Computed values

Crystal, Symmetry, System, Method, Remark, Result
Sc2Ag3 (1 1 0), I4/mmm, 7.4 Å thick, HSE06, -, D(E) averaged from about 0.2 eV below to about 0.2 eV above EF 0.727 states/eV per atom
Fe2Co (11-20), P-6m2, 4.9 Å thick, PBEsol, doubtful, D(E) averaged from about 0.2 eV below to about 0.2 eV above EF 1.182 states/eV per atom; spin polarisation near the Fermi level -10.19 %; max. atomic spin moment ms 2.879 Bohr magnetons